First-principles data

Compound	Space group	Case	Functional	Remark	Result
CCCH(O)O on Ir(100)	-	-	RPBE//rev-vdW-DF2	the same calculation in rev-vdW-DF2 missed its lab check	E_form (ref. CH₄(g), H₂O(g), H₂(g)) 6.58 eV
amorphous In-Ga mixed oxide with a molar In-to-Ga ratio of 1:2	-	O atom (neighbours Ga at 1.85 Å (which has 5 O), Ga at 1.98 Å (5 O), In at 2.23 Å (6 O)), defect-free quenched configuration #7, spectral broadening 1 eV, measured ZnO peak used as the energy calibration standard	r²SCAN with a full core hole	such values missed their lab check; a learned potential made the glass	O K-edge XAS peak position (5th of 5 peaks) 546.6 eV
interstitial O near the interface of amorphous HfO2 on amorphous In3GaZn2O8	-	0.5 Å into the amorphous In3GaZn2O8 from interface 2, bonded to 1 Hf + 1 O + 2 Zn at charge 0, bonded to 2 Hf + 1 Zn at charge -2	TASK	one site in one model; the glass itself may hold the carrier; includes a wider rearrangement of the stack; the defect moves or rebonds away from this site; the same calculation in HSE06 missed its lab check	thermodynamic transition level ε(0/-2) relative to the valence band maximum of amorphous In₃GaZn₂O₈ 0.66 eV
isolated hydrogen atom adsorbed on pristine monoclinic ZrO₂(1̄11)	-	-	GGA-PBEsol	not checked against measurements	adsorption energy relative to the free atom (negative = bound) -1.559 eV
Ir atom inserted into amorphous Zn₂SiO₄	-	charge state 0, ground-state site in each structural model, averaged over models	r²SCAN	not checked against measurements; a learned potential made the glass; charge or spin leaves the guest in some cells	solution energy referenced to bulk Ir 3.25 eV; insertion energy relative to an isolated Ir atom -3.86 eV
transition state of the gas-phase protolysis TaCp(CO)4 + HI → TaI(CO)4 + CpH	-	singlet reaction channel	ωB97X-D3(BJ)	-	breaking Ta–C bond length 2.34 Å; Mayer bond order (MBO) of the Ta–C bond being broken 1.91; breaking H–I bond length 2.33 Å; Mayer bond order (MBO) of the H–I bond being broken 0.34; incipient Ta–I bond distance 3.95 Å; Mayer bond order of the forming Ta-I bond 0.16
hexagonal boron nitride	-	magnesium–nitrogen defect pair (Mg(B)–N(B)), at the measured lattice, charge 0, spin 1/2, about C1 symmetry, nucleus: N with 1 N at 1.31 Å, 1 B at 1.44 Å and 1 Mg at 1.94 Å, 1.31 Å from the atom with the most spin	PBEsol on HSE06 geometries	-	¹⁴N isotropic hyperfine coupling constant 3.45 MHz; ¹⁴N dipolar HFCC A_dip (A∥ = A_iso + 2A_dip) 9.63 MHz; site spin magnetisation (Voronoi-cell integration) 0.190 electrons
gaseous ZnCl(OH)	-	name: chloro(hydroxo)zinc	G0W0@ωB97X-D3(BJ)//ωB97X-D3(BJ)	not checked against measurements	binding energy of occupied level 8, counted from the highest, with levels of like energy grouped 18.8 eV; binding energy of occupied level 9, counted from the highest, with levels of like energy grouped 24.8 eV; binding energy of occupied level 10, counted from the highest, with levels of like energy grouped 30.4 eV
the reaction Ru(cod)(CO)3* → Ru(cod)(CO)2* + CO* on Ru(0001) precovered with 7.5 O per nm²	-	1.59 nm² cell, cod: 1,5-cyclooctadiene	optB88-vdW//rev-vdW-DF2	the same calculation in rev-vdW-DF2 missed its lab check on clean surfaces' barriers; the barrier may be far too high, as the path may not begin at the reactant's lowest pose	transition-state energy relative to the gas-phase reactant -2.46 eV
the gas-phase ligand exchange TaH2Br3 + AlH3 → TaH3Br2 + AlH2Br	-	-	PBE0-D3(BJ)//ωB97X-D3(BJ)	not checked against measurements	enthalpy change at 298 K from the separated reactants to the singlet activated complex of step 1 of 2 -121.5 kJ mol⁻¹
4H-SiC	P63mc	Al on Si's site next to interstitial F, on the hexagonal site of Si, net spin 1 μB at charge -1 and 0 μB at charge -2	HISS	one charge is never the lowest (negative U); the pair isn't bound at some charges	offset ΔQ of the potential energy curve minima for charge states -1 and -2 2.10 amu^½ Å; largest single-atom relaxation between charge states -1 and -2 0.28 Å
gaseous Al(OH)(Me-amd)2	-	name: bis(N,N'-dimethylacetamidinato)(hydroxo)aluminium	binary-encounter-Bethe (BEB) theory on Hartree-Fock orbitals with an ωB97M-V threshold	this method missed its lab check	peak total electron-impact ionisation cross-section 32.7 Å²
Ga substituting for Al at the Σ7 (321)[-111] symmetric tilt grain boundary in fcc Al	-	one Ga atom per 0.30 nm² of boundary, pulled along its normal at 0 K with the lateral lattice held, 52-site bicrystal 4.9 Å across at its narrowest with boundaries 14 Å apart, strain counted from the clean bicrystal's length, tension positive	GGA-PBEsol	not fully relaxed; a rearranged structure's, as it has already given way in part	normal stress at 22.5% elongation 6.0 GPa; normal stress at 30% elongation 6.4 GPa
cubic yttrium oxide	-	cobalt replacing yttrium, charge -2, spin 1, on the Y site with 6 O at a mean 2.28 Å, about C1 symmetry, nucleus: O with 1 Co at 2.09 Å and 3 Y at 2.22 to 2.29 Å, 2.09 Å from the atom with the most spin	r²SCAN on HSE06 geometries	-	quadrupolar coupling constant χ of oxygen-17 -2.16 MHz; site spin magnetisation (Voronoi-cell integration) 0.023 electrons
the reaction HCOOH* → COOH* + H* on Mo(110) precovered with 1.7 C6H6 per nm²	-	1.75 nm² cell	RPBE//rev-vdW-DF2	not checked against measurements	energy of reaction with all species adsorbed separately -0.49 eV
reaction [MoO₄]²⁻ + C₆H₆O ⇌ [MoO₃(C₆H₅O)(OH)]²⁻ in aqueous solution	-	ligand, in any protonation state: phenolate	ωB97M-V/C-PCM//B3LYP-D4 with no outer waters	not checked against measurements, and ωB97M-V/SMD's mean absolute error on binding constants is 9.3 log units	common logarithm of the reaction equilibrium constant at 25 °C -5.7
cubic boron arsenide	F4̄3m	titanium replacing boron, spin state with total moment 1 μB for defect charge 0 and 2 μB for defect charge -1	HSE	such values missed their lab check	spectral width of the emission at T = 0 K (e⁻ capture, initial q = 0) 0.07 eV; free-to-bound emission linewidth at 0 K (hole capture in charge state -1) 0.07 eV
a 3-atom Al cluster on monolayer 1T-HfS2	-	lowest form found, unreacted with the surface	rev-vdW-DF2	the same calculation in r2SCAN+rVV10 missed its lab check; a cluster fell apart in this method; the heaped form may be barely stable, or a saddle; the flat form isn't level	per-atom dissociation energy of the supported cluster into isolated adatoms -0.09 eV; energy per atom relative to the bulk metal 0.90 eV; energy released per atom on forming the adsorbed cluster from free gas-phase atoms (positive if exothermic) 2.45 eV
amorphous In-Zn mixed oxide with a molar In-to-Zn ratio of 1:5	-	O atom (of a hydroxyl; neighbours Zn at 1.96 Å (which has 4 O), Zn at 2.00 Å (4 O), Zn at 2.21 Å (5 O); H at 0.976 Å; 0.98 Å from the defect) at interstitial H (charge -1; as a hydroxyl; nearest metals Zn at 2.3 Å, Zn at 2.5 Å, Zn at 2.5 Å, Zn at 2.5 Å and In at 2.8 Å)	HSE06 ΔSCF on r²SCAN geometries	a learned potential made the glass; it may ionize in a larger cell; metals trap two of the electrons, and in HSE06 such forms are almost never as stable as charge +1; includes a lasting rearrangement of the glass; without the cell's charged background, about 0.2 eV higher per unit of positive charge	O 1s XPS binding energy shift vs. the mean over O atoms in the defect-free film 1.40 eV
O-vacancy defect near the interface between GeO₂ and Ge(001)	-	distance to interface 1 = 0.4 Å, in a-GeO₂, Ge coordination number 2	HISS	one site in one model; shallow levels aren't counted	Fermi-level-independent charge state within the band gap of Ge 0.00 e
Mo atom inserted into amorphous Y₂O₃	-	q = +3 e, Fermi level in mid-gap, arithmetic mean over the global-minimum sites of the cells	PBEsol on r²SCAN geometries	not checked against measurements; a learned potential made the glass; the glass settled further in some cells	solution energy referenced to bulk Mo 1.20 eV; insertion energy relative to an isolated Mo atom -5.91 eV
regular Si-N bond near the interface of Si₃N₄ on Si(001)	-	0.5 Å into the Si from interface 1, total charge 0, reaction: among the atoms of Si-N + HF, a step that breaks F-H and forms Si-F and N-H	r²SCAN+rVV10	one path at one site in one model; not checked against measurements	energy of the initial state with respect to the neutral site plus free HF -0.24 eV; EFS − E(site⁰) − E(HF, gas) -0.37 eV
amorphous Si2N2O with 1.7 NH2, 3.4 OH and 3.4 NH per nm²	-	reaction NH2* + N2H4 → NHNH2* + NH3 (surface group's replacement), 1.18 nm² cell	HSE06-D3(BJ)//r²SCAN+rVV10	not checked against measurements; one patch of a glass that a learned potential made	pre-reaction adsorption energy (negative = energetically favorable) -0.96 eV; E_rxn at the preferred site among those considered (non-interacting reactants to non-interacting products) -0.35 eV
CH₃OH adsorbed on the (100) facet of NiAl with Al as the terminating layer	-	-	r²SCAN+rVV10//rev-vdW-DF2	the same calculation in rev-vdW-DF2 missed its lab check	adsorption energy E_ads (negative = bound) -1.16 eV; E_form (ref. CH₄(g), H₂O(g), H₂(g)) 0.12 eV